With r2SCAN+rVV10, we obtain for Ba2CaPo3 (P-3m1, No. 164) an average volume of barium atoms by Bader partitioning of 30.0 Å³, an average volume of calcium atoms by Bader partitioning of 16.1 Å³ and an average volume of polonium atoms by Bader partitioning of 57.9 Å³. With r2SCAN, we obtain for TiPtIn (P-62m, No. 189) an average volume of titanium atoms by Bader partitioning of 11.2 Å³, an average volume of platinum atoms by Bader partitioning of 23.7 Å³ and an average volume of indium atoms by Bader partitioning of 17.9 Å³. With r2SCAN, we obtain for Tl2B12H12 (Fm-3) an average volume of thallium atoms by Bader partitioning of 31.2 Å³, an average volume of boron atoms by Bader partitioning of 6.6 Å³ and an average volume of hydrogen atoms by Bader partitioning of 10.7 Å³. Calculations on La9InAl2 (P4/mmm, No. 123) with r2SCAN yield an average volume of lanthanum atoms by Bader partitioning of 29.5 Å³, an average volume of indium atoms by Bader partitioning of 40.3 Å³ and an average volume of aluminum atoms by Bader partitioning of 36.7 Å³. With r2SCAN, we obtain for Ag2V2O7 (C2/c, No. 15) an average volume of silver atoms by Bader partitioning of 18.1 Å³, an average volume of vanadium atoms by Bader partitioning of 7.8 Å³ and an average volume of oxygen atoms by Bader partitioning of 16.7 Å³. With r2SCAN+U, we obtain for UPuO4 (R-3m, No. 166) an average volume of uranium atoms by Bader partitioning of 14.8 Å³, an average volume of plutonium atoms by Bader partitioning of 16.9 Å³ and an average volume of oxygen atoms by Bader partitioning of 12.3 Å³. With r2SCAN+rVV10, we obtain for CsRb3Cl4 (Pm-3m, No. 221) an average volume of cesium atoms by Bader partitioning of 37.4 Å³, an average volume of rubidium atoms by Bader partitioning of 29.8 Å³ and an average volume of chlorine atoms by Bader partitioning of 40.1 Å³. With r2SCAN, we obtain for Ca2CoIr3Ge4 (P-4m2, No. 115) an average volume of calcium atoms by Bader partitioning of 13.0 Å³, an average volume of cobalt atoms by Bader partitioning of 14.4 Å³, an average volume of iridium atoms by Bader partitioning of 24.1 Å³ and an average volume of germanium atoms by Bader partitioning of 15.8 Å³. Calculations on SrPdZn11 (C2/m, No. 12) with r2SCAN yield an average volume of strontium atoms by Bader partitioning of 17.9 Å³, an average volume of palladium atoms by Bader partitioning of 19.0 Å³ and an average volume of zinc atoms by Bader partitioning of 15.5 Å³. Calculations on Ca2Bi (P4/nmm) with r2SCAN+rVV10 yield an average volume of calcium atoms by Bader partitioning of 17.3 Å³ and an average volume of bismuth atoms by Bader partitioning of 58.4 Å³. With r2SCAN, we obtain for Ba2SrGa (P4/mmm) an average volume of barium atoms by Bader partitioning of 37.8 Å³, an average volume of strontium atoms by Bader partitioning of 65.0 Å³ and an average volume of gallium atoms by Bader partitioning of 47.5 Å³. Calculations on HfNiZn2 (Cmcm, No. 63) with r2SCAN yield an average volume of hafnium atoms by Bader partitioning of 14.8 Å³, an average volume of nickel atoms by Bader partitioning of 14.9 Å³ and an average volume of zinc atoms by Bader partitioning of 14.6 Å³. With r2SCAN, we obtain for YFeIrGe2 (I-4m2, No. 119) an average volume of yttrium atoms by Bader partitioning of 15.3 Å³, an average volume of iron atoms by Bader partitioning of 12.7 Å³, an average volume of iridium atoms by Bader partitioning of 22.1 Å³ and an average volume of germanium atoms by Bader partitioning of 17.8 Å³. With r2SCAN+U+rVV10, we obtain for KAgCoBr4 (I-4) an average volume of potassium atoms by Bader partitioning of 21.5 Å³, an average volume of silver atoms by Bader partitioning of 22.6 Å³, an average volume of cobalt atoms by Bader partitioning of 15.8 Å³ and an average volume of bromine atoms by Bader partitioning of 38.0 Å³. With r2SCAN, we obtain for Y2PtAgAl4 (Amm2) an average volume of yttrium atoms by Bader partitioning of 15.9 Å³, an average volume of platinum atoms by Bader partitioning of 35.6 Å³, an average volume of silver atoms by Bader partitioning of 29.1 Å³ and an average volume of aluminum atoms by Bader partitioning of 14.2 Å³. Calculations on BaRhAl4Si2 (P4/mmm) with r2SCAN yield an average volume of barium atoms by Bader partitioning of 23.8 Å³, an average volume of rhodium atoms by Bader partitioning of 37.0 Å³, an average volume of aluminum atoms by Bader partitioning of 8.8 Å³ and an average volume of silicon atoms by Bader partitioning of 28.2 Å³.